| Formula | Symmetry | System | Functional | Remark | Result |
|---|---|---|---|---|---|
| HfZrO4 | Cmmm | - | LDA (VWN) | doubtful: it includes the strain energy of another functional's geometry | relative total energy (P21/c phase taken as zero) 0.61 meV/atom |
| AlB₃N₄ | P6̄m2 | at 4 gigapascals | r2SCAN+D3(BJ) | - | calculated minimum direct band gap 4.177 eV |